When a Ga atom (bonded to 5 O; to 4 O without the defect; 3.21 Å from the defect) at an O vacancy holding two H (charge +2; as one H on metal and a hydroxyl; the missing O was bonded to 1 In, 1 Ga and 1 Zn; nearest metals Zn at 1.9 Å, In at 2.1 Å, Ga at 2.7 Å, Zn at 3.4 Å and Zn at 3.4 Å) in a-InGaZnO₄ (low density, 5.53 g/cc) is calculated with HSE06 on r2SCAN geometries (remark: such values missed their lab check; a learned potential made the glass), the ⁷¹Ga C_Q is 15.4 MHz.